Calculated properties

formula; symmetry; case; theory; E_vac − EF [eV]
scandium manganese silicide (ScMnSi); #189; (10-10) slab, terminated by Sc over Si and Mn; DFT (r2SCAN); 3.4
Heusler Co2FeGe(100); #225; terminated by FeGe over 2 Co; DFT (r2SCAN); 4.1
barium ruthenium germanide (BaRu2Ge2); #70; (001) slab, terminated by a half layer of Ru over BaGe2; DFT (r2SCAN); 3.3
FeCoGa; I4mm; (101) surface, ending in Fe over Ga; DFT (r2SCAN); 4.1